r²SCAN predicts that Zn₃TeSe₂ (#9) has a powder d_eff of 25.7 pm/V, a maximum SHG coefficient d for parallel pump and harmonic polarizations of 35.3 pm/V and a Miller δ of 0.122 pm/V.
r²SCAN gives Na3WO4F (Pnma) an ω_max of 956 1/cm, an average phonon frequency ⟨ω⟩ of 309 1/cm, a Debye temperature θ_D from the average phonon frequency of 593 K, a maximum phonon gap width Δω_max of 437 1/cm, a ZPE of 57.5 meV per atom and a heat capacity per unit mass at constant volume and 298 K of 0.542 kJ/(kg K).
r²SCAN predicts that PbAl₅Ba₅ (#187) has a vibrational free energy at 50 K of 22 meV per atom, a vibrational free energy at 100 K of 15 meV per atom, a vibrational free energy at 200 K of -13 meV per atom, a vibrational free energy at 298 K of -52 meV per atom, a vibrational free energy at 600 K of -215 meV per atom and a vibrational free energy at 1000 K of -492 meV per atom.
HSE06 + SOC gives ThTe3 (P21/m) a n_i at 600 K of 6.2e+16 per cm³ and a n_i at 900 K of 1.6e+18 per cm³.